First-principles data

MnPdAu<sub>4</sub>Ni<sub>6</sub> [Pmm2] by BEEF-vdW (remark: doubtful: it includes the strain energy of another functional's geometry) → energy of mixing ΔE<sub>mix</sub> (reference states: MnPd<sub>5</sub>Ni<sub>6</sub> and MnAu<sub>5</sub>Ni<sub>6</sub>, both in space group Pmm2) -9.309 meV atom⁻¹
MnPd3Au2Ni6 [Pmm2] by r2SCAN (remark: doubtful: it includes the strain energy of another functional's geometry) → energy of mixing ΔE<sub>mix</sub> (reference states: MnPd<sub>5</sub>Ni<sub>6</sub> and MnAu<sub>5</sub>Ni<sub>6</sub>, both in space group Pmm2) -6.322 meV atom⁻¹